- Ca<sub>4</sub>P<sub>2</sub>Te in Fd-3m: r²SCAN+rVV10 average on-site IFC (Ca) 81 N/m, average on-site IFC (P) 104 N/m, average on-site IFC (Te) 65 N/m